First-principles data

[r2SCAN+rVV10] Fr₂VSe₃ [Cmcm, orthorhombic]: V-projected spin moment magnitude from a calculation with spin-orbit coupling = 1.13 μB, total spin mag. moment incl. SO coupling = 1.00 μB per formula unit